Simulation summary

Crystal	Symmetry	Functional	Formation enthalpy [eV atom⁻¹]
MoZr3N5	Pmc2_1, #26	DFT-r2SCAN	-1.5